Simulation summary

Within r2SCAN-D4/SMD//B3LYP-D4 with no outer waters, the aqueous conversion of [Bi(NH3)3(H2O)3]³⁺ (roughly octahedral, singlet) to [Bi(NH3)3(H2O)2]³⁺ (square pyramidal, singlet) (any H2O consumed or released counted as liquid water) (remark: not checked against measurements) is found to have a standard Gibbs energy change at 25 °C of 5.6 kJ/mol.
Within PBEsol on r2SCAN geometries, the mean line of the regular O atoms 3 to 5.5 Å from the metal in the amorphous ZrO2 in a stack of amorphous ZrO2 between TiN(001) electrodes (remark: one small model of the interface; the stack has a lower, rebuilt form) is found to have a standard deviation over atoms of the initial-state O 1s shift of 0.29 eV.
Ir on Hf's site in monoclinic HfO2 [P21/c] (net spin 1 μB at charge -2 and 0 μB at charge -3) was studied in r2SCAN + one-dimensional multiphonon theory with HSE06 coupling (remark: one charge is never the lowest (negative U); such values missed their lab check badly, and real capture can be far faster), where its direct multiphonon capture cross-section at 300 K (electron capture at charge -2) equals 2.1e-19 cm².
Within harmonic transition-state theory on rev-vdW-DF2, the reaction Ru(C2H5)Cp(CO)2* → Ru(C2H5)Cp(CO)* + CO* on Ru(10-11) (remark: this method missed its lab check on barriers; the saddle is mainly another motion than the bond's breaking) is found to have a log10 of the forward rate constant in s⁻¹ (200 °C) of 10.9, a log10 of the forward rate constant in s⁻¹ (300 °C) of 11.3, a log10 of the forward rate constant in s⁻¹ (400 °C) of 11.5 and a log10 of the reaction probability per collision from the gas (300 °C) of 0.0.
Au2TiAl [Fm-3m] (r2SCAN structure) was studied in r2SCAN + Boltzmann transport with a constant mean free path (remark: this method missed its lab check; the lattice has imaginary phonons at 295 K in one or more functionals), where its ordinary weak-field Hall coefficient at 295 K (negative if electron-like) equals -3.85 ×10⁻¹⁰ m³/C.
The reaction [CH3O3S]* + HfCp(NMe2)3 → NMe2* + [CH3O3S]Hf(C5H5)(NMe2)2 (HfCp(NMe2)3 = (cyclopentadienyl)tris(dimethylamido)hafnium) at a full inhibitor layer of methanesulfonic acid (bound by MeSO3H → CH3SO3* + ½ H2; 5.4 per nm²) on bare (111) face of copper (1.48 nm² periodic slab, gas held at 10 Pa) was studied in transition-state theory on r2SCAN+rVV10 (remark: not checked against measurements; a surface atom is drawn up, over an unknown barrier; an inhibitor lifts off the surface, over an unknown barrier; from a constrained structure, not a true saddle; the reference layer relaxed to a lower form; with estimated vibrations), where its log10 of the net rate per site in s⁻¹, ignoring competing reactions (150 °C) equals -17.7, its log10 of the net rate per site in s⁻¹, ignoring competing reactions (250 °C) equals -14.8 and its log10 of the net rate per site in s⁻¹, ignoring competing reactions (350 °C) equals -12.8.
Within r2SCAN meta-GGA, Ru substituting for Rh at the (111) coherent twin boundary in Rh [Fm-3m, no. 225] (remark: this method missed its lab check) is found to have a change in the fault energy per 1% of sites (estimated for a dilute random solution) of -3.1 mJ/m².
Within HSE06 hybrid DFT, interstitial O in a stack of amorphous Al2O3 between Mo(110) electrodes with 6.2 more O per nm² (3.3 Å inside the electrode from interface 1, 8.9×10¹³ per cm²) (remark: one site in one model; not checked against measurements) is found to have a formation energy at the electrode's Fermi level (against O2 molecules) of -0.69 eV.
A Hf atom (bonded to 4 O, and to N of the surface) of intact adsorbed Hf(OiPr)4 on (0001) surface of β-Si3N4 with NH2 and NH coverages of 6.0 and 6.0 nm⁻² (coverage = 0.67/nm2) was studied in r2SCAN+rVV10, where its shortest bond length Hf-O equals 1.94 Å, its longest bond length Hf-O equals 1.98 Å, its bond length Hf-N (to the surface) equals 2.40 Å and its height above the adsorbate-free surface's top heavy atom equals 2.4 Å.
gaseous TaF4(NHMe) (name: tetrafluoro(methylamido)tantalum) was studied in ωB97X-D3(BJ), where its Hirshfeld charge on the Ta atom equals 0.94 e, its Hirshfeld charge on each F atom equals -0.22 e and its Hirshfeld charge on the methylamido ligand equals -0.04 e.
Within harmonic transition-state theory on rev-vdW-DF2, the loss of one H atom from adsorbed CNH to the Al/Ni-terminated NiAl(110) surface, leaving CN* and H* (remark: this method missed its lab check on barriers) is found to have a log10 of the forward rate constant in s⁻¹ (200 °C) of 4.9, a log10 of the forward rate constant in s⁻¹ (300 °C) of 6.4, a log10 of the forward rate constant in s⁻¹ (400 °C) of 7.5 and a log10 of the backward rate constant in s⁻¹ (300 °C, per site at unit coverages) of 4.1.
Within r2SCAN meta-GGA, a nearest-neighbor V(O)–H(i) pair in hexagonal La2O3 [P-3m1, no. 164] (global-minimum configuration found for each charge state) (remark: the supercell may bias an open shell's anisotropy; not checked against measurements) is found to have a lowest principal value of the elastic dipole (positive if it expands the crystal) (charge -3, Fermi level at the valence band top) of 3.7 eV, a middle principal value of the elastic dipole (positive if it expands the crystal) (charge -3, Fermi level at the valence band top) of 13.6 eV and a highest principal value of the elastic dipole (positive if it expands the crystal) (charge -3, Fermi level at the valence band top) of 13.6 eV.
Within HSE06 on r2SCAN+rVV10 geometries, indium-doped Ga0.75Sc0.25N, rocksalt phase, doping level 2.08% of cation sites (cell and ions relaxed to zero stress, single Ga35Sc12InN48 SQS cell) (remark: this method missed its lab check) is found to have a theoretical band gap (counting any defect levels) of 2.69 eV.
Cleavage through a sheet of Se on Co sites in the (0001) plane of Co [P63/mmc] (4.78 Se per nm² or 1 per 4 primitive cells of the plane, neutral cell, cut between atomic planes 1.98 Å apart) was studied in r2SCAN+rVV10 on rescaled PBEsol geometries (remark: the same calculation in PBEsol missed its lab check), where its change in the relaxed work of separation per Se atom (its segregation energy from the crystal to the new surface, negative if it embrittles) equals -2.27 eV and its relative change in the relaxed work of separation (from the pure crystal's) equals -33.9 %.
The etch step *AlF3 + *O + HF(g) + H2O(g) → *AlF3-F + *O-H + H2O(g) (HF splitting its H-F bond over AlF3 and O, with H2O as the proton's relay) on fluorinated α-Al2O3(0001), with 15.3 bridging F per nm² (supercell cross-section 1.37 nm²) was studied in r2SCAN+rVV10 (remark: not checked against measurements), where its co-adsorption energy of both molecules before reaction (negative if bound) equals -0.75 eV.
Within DFT-LDA, Zn-Ti co-doped wurtzite GaN with 4.17% Zn and 4.17% Ti on the cation sites (zero stress, one Ga44Zn2Ti2N48 SQS supercell, best unconstrained minimum-energy path found for switching 48 f.u.) (remark: not checked against measurements) is found to have a switching barrier of 118.0 meV per formula unit.
the gas-phase dissociative ionization e⁻ + AlClI → AlCl + I⁺ + 2 e⁻ was studied in ωB97M-V//ωB97X-D3(BJ) (remark: not checked against measurements), where its thermochemical threshold energy at 0 K equals 11.66 eV.
Within ωB97M-V//r2SCAN+rVV10, the reaction O-AlCl2* + H2O → O-AlCl(OH)* + HCl (co-reactant's ligand exchange; following O-H* + AlCl3 → O-AlCl2* + HCl; the grafted Al is bonded to one O and one OH of the surface) on OH-terminated α-cristobalite SiO2(101), 4.9 single SiOH/nm² (periodic surface cell, 1.63 nm²) (remark: not checked against measurements) is found to have an adsorption energy before reaction (negative if bound) of -0.89 eV, a reaction energy (from the separated reactants to the separated products) of 0.23 eV, a reaction energy (from the separated reactants to the separated products, at the best site found) of 0.13 eV, a reaction energy (from the separated reactants to the adsorbed products, before desorption) of -0.13 eV and a desorption energy of the gaseous product of 0.35 eV.
Within r2SCAN+rVV10, Janus 2H WSSe monolayer (no substrate) with substitutional Cl_Se (remark: a further charge may be stable) is found to have a most stable charge with Fermi level in mid gap of 1 e.
Within HSE06 hybrid DFT, the point defect Pt(i) in ZrO2 [Pca2_1, no. 29] (remark: the guest may have taken a host atom's site; this charge state isn't settled) is found to have a distance from the Pt atom to its nearest neighbour, O (charge -2) of 2.31 Å.
The reaction La-O + HF → La-F + H-O of one molecule with one La-O bond in LaAlO3 in the amorphous state (at a representative 2.5 Å La–O bond, with the attacked La coordinated by 6 O, and the leaving O by 1 Al and 3 La at 94°, 98° and 141° to that bond) was studied in rev-vdW-DF2 on r2SCAN+rVV10 geometries (remark: the same calculation in r2SCAN+rVV10 missed its lab check on reaction energies; a learned potential made the glass; other bonds change too; the search is unsure in glasses with a metal; the molecule falls apart with no barrier), where its reaction energy (from the free gas and the empty glass, negative if favourable) equals -1.01 eV.
lone zirconium atom on a free-standing one-layer 1H-MoS2 membrane with one missing S atom in the top face (at its adsorption site for approach from above) was studied in r2SCAN+rVV10, where its Bader charge of Zr equals 1.37 e, its Hirshfeld moment of Zr equals 0.00 μB, its net spin moment equals 0 μB and its shortest Zr-Mo distance equals 2.72 Å.
the reaction cyclo[CCCHCHCH]* → CHCHCCCH* on Co/Si-terminated CoSi(100) precovered with 16.2 Si per nm² (cell cross-section 1.17 nm^2) was studied in rev-vdW-DF2 (remark: this method missed its lab check on clean surfaces' barriers; the surface itself rearranges; the layer rearranges into a lower form than its reference; the barrier may be far too high, as the path may not begin at the reactant's lowest pose; the layer is metastable), where its activation barrier from the adsorbed reactant equals 2.86 eV.
Within HSE06 hybrid DFT, the point defect Br(O) in α-SnO is found to have a distance from the Br atom to its nearest neighbour, Sn (charge +1) of 2.70 Å and a displacement of the Br atom from the lattice site (charge +1) of 0.24 Å.